First-principles data

Crystal & Case & Method & Remark & ∫(ρ↑ − ρ↓) dV over the atom's Voronoi cell [electrons] \\
\hline
4H-silicon carbide & vanadium substituting for Si paired with interstitial H, 4H polytype, charge 0, spin 1, on the quasi-cubic site of Si, about Cs symmetry, nucleus: V with 1 H at 1.74 Å and 5 C at 1.97 to 2.54 Å, part of the defect and with the most spin & DD-PBE0 on HSE06 geometries & - & 1.720 \\
monoclinic hafnium dioxide & nearest-neighbor Si$_{\mathrm{Hf}}$–Sr$_{\mathrm{Hf}}$ pair, charge -1, spin 1/2, about C1 symmetry, nucleus: Hf with 7 O at 2.01 to 2.33 Å, 2.1 Å from the atom with the most spin & DD-PBE0 on HSE06 geometries & this charge is never the stable one & -0.002 \\